compound & theory & activation barrier relative to the adsorbed reactant [eV] & transition-state energy relative to the gas-phase reactant [eV] \\
\hline
the reaction AlCpCl2* → AlCl2* + (Cp)* on Al/Rh-terminated RhAl(110) & RPBE//rev-vdW-DF2 & 0.18 & -0.70 \\